Computed values

Task: estimate the r2SCAN meta-GGA result for CoNi2Ru2Si10 (R3m).
Answer: cell parameter a 3.817 Å, lattice constant c 48.43 Å, density 5.375 g/cc, average nearest-neighbor distance 2.324 Å, shortest Co–X distance (X in the first shell) 2.255 Å and longest Co bond length in the first coordination shell 2.345 Å

Task: estimate the r2SCAN meta-GGA result for AgGaVO4 (Imma).
Answer: magnetization M 0.00 μ_B/atom

Task: estimate the DFT (PBE) result for Mg5O6Zn (C2/m) (+1% biaxial strain in the (001) plane).
Answer: mean atomic volume 9.8 Å^3/atom

Task: estimate the LAK result for novgorodovaite (CaCH2O3Cl) (+2% biaxial strain in the (001) plane).
Answer: calculated electronic band gap 4.19 eV

Q: What does rev-vdW-DF2 give for O6Pb2RuTa (Pmm2)?
A: The density is 10.09 g/cc, the average nearest-neighbor distance is 2.098 Å, the cell parameter a is 4.031 Å, the cell parameter along the b axis is 8.019 Å, the lattice constant c is 4.035 Å and the mean distance between the ruthenium site and the 5 closest atoms is 2.023 Å.

Q: What does r2SCAN meta-GGA give for Sn5Ge11 (Pm) (+0.8% biaxial strain in the (001) plane)?
A: The longest Ge bond length in the first coordination shell is 2.670 Å and the ε⊥ (normal to the (001) plane) is -0.279 %.

Q: What does HSE06@PBE give for ordered Li2Si0.5Ge0.5O3 (Cm) (-2.4% uniaxial strain along [001])?
A: The calculated electronic band gap is 6.10 eV.

Q: What does r2SCAN+D3(BJ) give for SSeSn (P-3m1) (-2.4% biaxial strain in the (0001) plane) (remark: without LO-TO splitting)?
A: The highest Γ-point phonon frequency is 350 cm^-1.

Q: What does PET-OMAD-S (machine-learned potential) give for Ge3SiO8 (C2/m) (-1.6% uniaxial strain along [100])?
A: The energy relative to the unstrained structure is 1.555 meV/atom and the uniaxial tensile stress (negative in compression) is -3.545 GPa.

Task: estimate the MACE-MPA-0 (machine-learned potential) result for AsAuS (Pnma) (remark: doubtful: it relaxed to a cell whose proportions differ from the given one's by over 8%).
Answer: G_VRH 10.34 GPa, Young's modulus E in the Hill approximation 28.46 GPa, VRH Poisson's ratio 0.377, longitudinal acoustic velocity (polycrystalline average) 2.749 km s⁻¹, shear sound speed (polycrystalline) 1.221 km s⁻¹ and elastic Debye temperature θD 141.7 K

Q: What does DFT (PBEsol) give for Au4CoIn2Sn (Pmm2) (on the lattice of Au4AgIn2Sn)?
A: The average nearest-neighbor distance is 2.760 Å and the mean distance between the cobalt site and the 7 closest atoms is 2.801 Å.

Q: What does r2SCAN meta-GGA give for LaTaO4 (P-4m2)?
A: The formation energy per atom is -3.15 eV/atom.

Q: What does DFT (PBEsol) give for ordered RbO3Br0.5Cl0.5 (Cm) (on the lattice of Cs2O6BrCl)?
A: The electron effective mass is 1.00 m_e.

Task: estimate the PBE0 result for LiLaV2O7 (I-4m2) (+3% uniaxial strain along [110]).
Answer: calculated Eg^dir 2.381 eV

Q: What does DFT (PBE) give for Ga2InMn3Ni6 (P-3m1) (-2.4% biaxial strain in the (0001) plane)?
A: The mean density of states in a window of roughly ±0.4 eV centred on EF is 0.665 states/eV per atom, the spin polarization near EF is -26.15 %, the largest atomic spin magnetic moment is 3.268 μ_B, the energy relative to the unstrained structure is 13.81 meV/atom and the mean in-plane normal stress in the tension-positive convention is -7.323 GPa.

Q: What does r2SCAN+D3(BJ) give for ordered Hf0.5Zr0.5Cl4 (P2) (-0.75% biaxial strain in the (001) plane)?
A: The mean atomic volume is 26.7 Å^3/atom.

Q: What does optB88-vdW give for 8H-silicon carbide (-1.5% uniaxial strain along [11-20])?
A: The directional harmonic mean hole mass ⟨1/mh*⟩⁻¹ is 0.694 m_e.
Experiment gives unstrained SiC (α, P63mc) a hole mass of 1 m_e (weighted average).

Task: estimate the MACE-MPA-0 (machine-learned potential) result for B2 CoFe (Pm-3m).
Answer: G_VRH 111.7 GPa, Young's modulus E in the Hill approximation 285.1 GPa, C11 311.9 GPa, C12 162.3 GPa, C44 146.2 GPa and VRH Poisson's ratio 0.276

Q: What does DFT (PBEsol) give for a sheet of TaS2 (-1% biaxial strain in its plane)?
A: The mean density of states in a window of roughly ±0.2 eV centred on EF is 0.495 states/eV per atom.

Q: What does PET-OMat-S+D3(BJ) (machine-learned potential) give for Ga4Al2P3As3 (P3m1) (-0.5% uniaxial strain along [11-20])?
A: The energy relative to the unstrained structure is 0.212 meV/atom and the uniaxial tensile stress (negative in compression) is -0.609 GPa.

Q: What does PBE0 give for TiSiO4 (Cmmm) (+1% biaxial strain in the (010) plane)?
A: The calculated electronic band gap is 3.42 eV.

Task: estimate the DFT (PBEsol) result for Bi2Ge2SeTe4 (Cm) (remark: doubtful: the gap is so narrow that the bands may be inverted).
Answer: electron effective mass 0.34 m_e

Task: estimate the DFT (PBE) result for aluminum niobate (P-4m2) (remark: doubtful).
Answer: electron effective mass 0.71 m_e

Q: What does r2SCAN meta-GGA give for ordered In0.25Ga0.5Al0.25Sb (Pmm2)?
A: The mean atomic volume is 30.5 Å^3/atom.

Q: What does MACE-MPA-0 (machine-learned potential) give for GaAlBN3 (C2221)?
A: The formation energy per atom is -0.88 eV/atom.

Q: What does DFT (PBE) give for GeO6TiZn2 (R3)?
A: The incompressibility is 174 GPa.

Q: What does r2SCAN meta-GGA give for mercury(II) phosphide (Ia-3)?
A: The mean atomic volume is 24.7 Å^3/atom.

Task: estimate the MACE-MPA-0 (machine-learned potential) result for ordered Ga0.5Al0.5As0.25Sb0.75 (R3m) (-1% biaxial strain in the (0001) plane).
Answer: energy relative to the unstrained structure 2.002 meV/atom and mean in-plane normal stress in the tension-positive convention -1.146 GPa

Q: What does MACE-MPA-0 (machine-learned potential) give for ordered HfW0.5Mo1.5N3 (P3m1) (at 6 GPa)?
A: The mean atomic volume is 10.5 Å^3/atom.

Task: estimate the DFT (PBEsol) result for cubic perovskite lead titanate.
Answer: incompressibility 190 GPa
Experimentally, PbTiO3 (tetragonal perovskite, P4mm) has a bulk modulus of 82.4 GPa (Birch-Murnaghan fit, K0' assumed 4.0, X-ray diffraction compression).

Q: What does MACE-MPA-0 (machine-learned potential) give for ordered Ga0.5Al1.5O3 (R3)?
A: The formation energy per atom is -2.87 eV/atom.

Task: estimate the PET-OMat-S (machine-learned potential) result for zinc-blende gallium bismuthide (on the lattice of GaSb) (remark: without LO-TO splitting).
Answer: highest Γ-point phonon frequency 201 cm^-1